First-principles data

Q: What does r2SCAN-D4/SMD//B3LYP-D4 give for the aqueous cleavage of the Si-O bond of Si(OSiH3)3-OH (a cluster model of SiO2) by two HF (3 further explicit waters, etchant at 1 mol/L, its parts already together, associative path) (remark: this method missed its lab check; the change with temperature is unreliable)?
A: The log10 of the Eyring rate per bond in s⁻¹ (80 °C, 1 mol/L of preassociated etchant) is 2.1.

Task: estimate the ωB97M-V//ωB97X-D3(BJ) result for the homogeneous gas-phase silylation step IrCl(CO)3 + SiH4 → Ir(SiH3)(CO)3 + HCl (remark: not checked against measurements).
Answer: transition-state enthalpy at 298 K (relative to the separated reactants, singlet path, step 1 of 2) 35.2 kJ/mol

Q: What does r2SCAN ΔSCF on HSE06 geometries give for a Si atom (bonded to 1 H at 1.47 Å and 3 Si at 2.27 to 2.31 Å; 1.0 Å into the Si from the Si/SiO2 interface at the channel's upper face) in a stack of (001) silicon with HfO2 over a nitrogen-containing SiO2 interlayer (remark: atoms' shifts narrowly missed their lab check; one small model of the interface; the frozen core made Si's shifts 12% too large in test molecules)?
A: The core-level Si 2p binding-energy shift (relative to the mean line inside the Si) is -0.28 eV.

Task: estimate the r2SCAN+rVV10 result for rutile TiO2 with 1 Sc for Ti and 1 P for Ti in 8 formula units (lowest arrangement found, stress-free, space group Cm, the ideal rutile cell's axes a ≤ b) (remark: not checked against measurements; undoped rutile TiO2 comes out much too soft; includes local shifts around the defects).
Answer: mean polar displacement of Ti along a 0.030 Å, mean polar displacement of Ti along b 0.030 Å and mean polar displacement of Ti along c 0.029 Å